r2SCAN predicts that triclinic Ca₂Mn₃Si₅N₁₀ (space group P1, #1) has a net magnetic moment of 0.00 μB/atom.